DFT results

MACE-MPA-0 (machine-learned potential) run on triclinic Li2AgMnCl6 (space group P1), V_Li (q = 0) (site 2 of 2), relative to the pure elements, supercell of 30 atoms finished: energy of formation = 3.39 eV
r2SCAN+D3(BJ) run on Ir2O2F3 (space group C2/c), (001) surface, 10.8 Å film finished: E_surf = 1.80 J/m^2
HSE06 run on (11-20)-oriented trigonal Ru3Pt2Ni surface (space group P3m1), 6.8-Å-thick slab finished: computed bandgap = 0.00 eV
LDA run on cubic VMo (space group Fd-3m) (remark: doubtful: it includes the strain energy of another functional's geometry) finished: formation energy per atom = -0.09 eV atom⁻¹